Hf2Ti6C5 (Cm), Mo substituting for Hf (4-fold site), 1 in 4
functional: optB88-vdW
electronic density of states near the Fermi level (within about 0.4 eV): 0.487 states/eV per atom

GeSiCSn (I2₁2₁2₁, orthorhombic), neutral Si on the C site, 32 atoms per supercell, pure elements as reference
functional: PET-OMAD-S (machine-learned potential)
defect formation energy: -0.21 eV

Hf₃VSe₆Te₂ (Pm, monoclinic), isolated sheet, 2-layer slab
functional: rVV10
net magnetic moment μ: 0.11 μB/atom

AgCu2AuSn2 (Cmcm), (010) surface, 12.6 Å film
functional: PET-OMat-S (machine-learned potential)
specific surface energy: 0.54 J/m²